compound & theory & remark & periphery-diffusion hopping rate per path along the foot of the step at 25 °C [s⁻¹] & periphery-diffusion hopping rate per path along the foot of the step at 100 °C [s⁻¹] & periphery-diffusion hopping rate per path along the foot of the step at 250 °C [s⁻¹] & periphery-diffusion hopping rate per path along the foot of the step at 400 °C [s⁻¹] \\
\hline
single Cu adatom at an Ge-substituted A-type step of Cu(111), with every second edge atom replaced by Ge & transition-state theory on RPBE with r²SCAN+rVV10's prefactor & the same calculation in r2SCAN+rVV10 missed its lab check on barriers; the added element's arrangement is assumed & 5.3e+07 & 5e+08 & 6.6e+09 & 2.7e+10 \\